Formula; System; Method; Remark; Result
a-InGaZnO4 cooled at a rate of 3 × 10¹² K/s; "Ga atom (neighbours O at 1.84, 1.86, 1.86 and 1.88 Å; nearest metal Zn at 2.96 Å; 2.57 Å from the defect) at interstitial H (charge 0; as H on metal; nearest metals Zn at 1.7 Å, In at 2.4 Å, Ga at 2.5 Å, Ga at 2.6 Å and In at 3.0 Å)"; r2SCAN; "a learned potential made the glass; this form is never the stable one in HSE06"; "atomic s spin population ρ_s in the PAW sphere -0.002 electrons; l = 1 projected spin population in the atom's PAW augmentation sphere -0.002 electrons; d spin density integrated over the atom's PAW sphere 0.000 electrons"
Ga-Zn-O in the amorphous phase (Ga:Zn at. ratio 1:5); "O atom (neighbours Zn at 1.94 Å (which has 3 O), Zn at 1.98 Å (4 O), Zn at 2.01 Å (4 O), Zn at 2.04 Å (4 O); 2.43 Å from the defect) at an O vacancy holding two H (charge +1; as two H on metals; the missing O was bonded to 2 Ga and 1 Zn; nearest metals Ga at 1.7 Å, Zn at 1.8 Å, Ga at 2.9 Å, Zn at 3.5 Å and Zn at 3.5 Å)"; HSE06 on r2SCAN geometries; "a learned potential made the glass; this form is never the stable one in HSE06"; "atomic s spin population ρ_s in the PAW sphere 0.006 electrons; l = 1 projected spin population in the atom's PAW augmentation sphere 0.107 electrons"
amorphous In-Ga-Zn oxide (In:Ga:Zn = 1:3:2); "Ga atom (neighbours O at 1.81, 1.83, 1.88 and 1.91 Å; nearest metal Zn at 2.85 Å; 4.44 Å from the defect) at an O vacancy (charge +1; the missing O was bonded to 1 Ga and 3 Zn; nearest metals Zn at 1.4 Å, Ga at 1.6 Å, Ga at 3.2 Å, Zn at 3.2 Å and Ga at 3.6 Å)"; LAK on r2SCAN geometries; "a learned potential made the glass; this form is never the stable one in HSE06"; "atomic s spin population ρ_s in the PAW sphere 0.001 electrons; l = 1 projected spin population in the atom's PAW augmentation sphere 0.001 electrons; d spin density integrated over the atom's PAW sphere 0.001 electrons"
amorphous oxide with a metal composition of In:Ga:Zn = 1:2:1; "Zn atom (neighbours O at 1.96, 1.99, 2.04 and 2.11 Å; nearest metal Ga at 2.96 Å; 4.58 Å from the defect) at an O vacancy (charge +1; the missing O was bonded to 1 In and 2 Ga; nearest metals Ga at 1.8 Å, Ga at 2.3 Å, In at 3.3 Å, In at 3.3 Å and Ga at 3.5 Å)"; LAK on r2SCAN geometries; "a learned potential made the glass; this form is never the stable one in HSE06"; "atomic s spin population ρ_s in the PAW sphere 0.002 electrons; l = 1 projected spin population in the atom's PAW augmentation sphere 0.000 electrons; d spin density integrated over the atom's PAW sphere 0.001 electrons"
amorphous oxide with a metal composition of In:Ga:Zn = 1:3:6; "Zn atom (neighbours O at 1.95, 1.99, 2.09, 2.13 and 2.43 Å; nearest metal Zn at 2.95 Å; 2.4 Å from the defect) at interstitial H (charge 0; as H on metal; nearest metals Zn at 1.8 Å, Zn at 2.4 Å, Ga at 2.7 Å, Ga at 2.8 Å and In at 3.3 Å)"; HSE06 on r2SCAN geometries; "a learned potential made the glass; the structure isn't a minimum in HSE06; this form is never the stable one in HSE06"; "atomic s spin population ρ_s in the PAW sphere -0.003 electrons; l = 1 projected spin population in the atom's PAW augmentation sphere -0.002 electrons; d spin density integrated over the atom's PAW sphere 0.004 electrons"